Calculated properties

Compound  Case  Functional  Remark  Result
non-crystalline HfO2 with 6.7 surface OH groups per square nanometer  reaction O-H* + Si2H6 → O-SiH2(SiH3)* + H2, supercell area of 1.19 nm²  HSE06-D3(BJ)//r2SCAN+rVV10  r2SCAN+rVV10 missed its lab check on barriers; one patch of a glass that a learned potential made  activation barrier from the adsorbed state 0.82 eV; apparent activation energy relative to the separated reactants 0.03 eV
bare TiN(100)  reaction [C6H5N]H* + InCp → [C6H5N]In* + CpH (InCp = (cyclopentadienyl)indium) at a full inhibitor layer of aniline (bound by aniline → C6H6N* + ½ H2; 4.5 per nm²), less one molecule per cell,, 1.78 nm² cell, gas at 10 Pa  transition-state theory on optB88-vdW//r2SCAN+rVV10  not checked against measurements; its electronic state is in doubt; with estimated vibrations  log10 of the net rate per site in s⁻¹ at 150 °C, ignoring competing reactions -10.0; log10 of the net rate per site in s⁻¹ at 250 °C, ignoring competing reactions -8.1; log10 of the net rate per site in s⁻¹ at 350 °C, ignoring competing reactions -6.7
non-crystalline SiO2 with 4.1 surface OH groups per square nanometer  reaction O-[C3H9Si]* + CoCp(CO)2 → O-Co(CO)2* + [C3H9Si]C5H5 (CoCp(CO)2 = dicarbonyl(cyclopentadienyl)cobalt) at a full inhibitor layer of (dimethylamino)trimethylsilane (bound by SiMe3(NMe2) + H* → SiC3H9* + C2H7N; 2.8 per nm²), less one molecule per cell,, supercell area of 1.45 nm²  rev-vdW-DF2//r2SCAN+rVV10  not checked against measurements; from a constrained structure, not a true saddle; one patch of a glass that a learned potential made; the slab has a lower form  apparent activation energy relative to the separated reactants 3.61 eV; activation barrier from the adsorbed state 4.20 eV
clean Ru(0001)  reaction Ru(tmm)(CO)3 → C7H5O3Ru* + H* (by C-H scission; Ru(tmm)(CO)3 = tricarbonyl(trimethylenemethane)ruthenium) at a full inhibitor layer of 1,3-dimethylimidazol-2-ylidene (bound by IMe → C5H7N2* + ½ H2; 3.8 per nm²), less one molecule per cell,, lateral cell area 1.57 nm², under 10 Pa of gas  transition-state theory on optB88-vdW//r2SCAN+rVV10  not checked against measurements; the top may be a constrained point on the way into the layer; with estimated vibrations  activation energy for reaction out of the adsorbed state from the Arrhenius equation at 250 °C 0.87 eV; common logarithm of the forward reaction rate coefficient (per second, from the adsorbed state) at 250 °C 4.1; log10 of the rate constant of the reverse reaction in s⁻¹ at 250 °C 5.6; log10 of the reactive uptake coefficient at 250 °C -5.2
clean W(110)  reaction MoCl5 → MoCl4* + Cl* at a full inhibitor layer of imidazole (bound by imidazole → C3H3N2* + ½ H2; 6.1 per nm²), lateral cell area 1.48 nm², under 10 Pa of gas  transition-state theory on rev-vdW-DF2//r2SCAN+rVV10  not checked against measurements; each molecule is taken to wait as the bound ion; the adsorbed precursor is ionized, so this holds only at about one per cell; the inhibitors move aside, over an unknown barrier; with estimated vibrations  common logarithm of the forward reaction rate coefficient (per second, from the adsorbed state) at 400 °C -0.9
non-crystalline TiO2 with 4.1 surface OH groups per square nanometer  reaction O-H* + Mo(C6H6)2 → O-Mo(C6H6)(C6H6·H)*, supercell area of 1.46 nm²  HSE06-D3(BJ)//r2SCAN+rVV10  r2SCAN+rVV10 missed its lab check on barriers; a lower path may exist; a structure isn't fully relaxed; one patch of a glass that a learned potential made; the path was followed in a higher electronic state  apparent activation energy relative to the separated reactants 0.19 eV
bare Cu(100)  reaction Ru(tmm)(CO)3 → Ru(tmm)(CO)2* + CO* (Ru(tmm)(CO)3 = tricarbonyl(trimethylenemethane)ruthenium) at a full inhibitor layer of aniline (bound by aniline → C6H6N* + ½ H2; 3.9 per nm²), 1.01 nm² cell, gas at 10 Pa  transition-state theory on rev-vdW-DF2//r2SCAN+rVV10  not checked against measurements; a surface atom is drawn up, over an unknown barrier; from a constrained structure, not a true saddle; the product can fall back, so it assumes a further step that takes 1 s; with estimated vibrations  log10 of the net rate per site in s⁻¹ at 150 °C, ignoring competing reactions -35.8; log10 of the net rate per site in s⁻¹ at 250 °C, ignoring competing reactions -31.4; log10 of the net rate per site in s⁻¹ at 350 °C, ignoring competing reactions -28.4
non-crystalline Al2O3 with 7.2 surface OH groups per square nanometer  reaction O-H* + MoO2Cl2 → O-MoO2Cl* + HCl at a full inhibitor layer of pinacolborane (bound by HBpin + H* → BC6H12O2* + H2; 2.7 per nm²), lateral cell area 1.11 nm², under 10 Pa of gas  transition-state theory on rev-vdW-DF2//r2SCAN+rVV10  not checked against measurements; from a constrained structure, not a true saddle; one patch of a glass that a learned potential made; the slab has a lower form; with estimated vibrations  log10 of the net rate per site in s⁻¹ at 250 °C, ignoring competing reactions -7.1; log10 of the net rate per site in s⁻¹ at 400 °C, ignoring competing reactions -5.8; log10 of the net rate per site in s⁻¹ at 550 °C, ignoring competing reactions -4.9